{"formula": "Ag-Cu-Al compound AgCuAl2", "sg": "I-4m2", "xc": "PBEsol", "resistivity at 300 K [μΩ cm]": 9}
{"formula": "Sr2HfAlO6", "sg": "Fm-3m", "xc": "PBEsol", "density of states within about 0.2 eV of the Fermi level [states/eV per atom]": 0.491, "shear modulus (Hill average) [GPa]": 90.58, "Young's modulus (Hill average) [GPa]": 229.6, "elastic constant C11 [GPa]": 303.2, "elastic constant C12 [GPa]": 95.24, "elastic constant C44 [GPa]": 82.61}
{"formula": "MgZn4Se5", "sg": "R3m", "xc": "PBEsol+D4", "calculated smallest direct gap [eV]": 1.417}
{"formula": "magnesium gallium oxide Mg3Ga2O6", "sg": "R3m", "xc": "PBEsol", "calculated smallest direct gap [eV]": 2.606}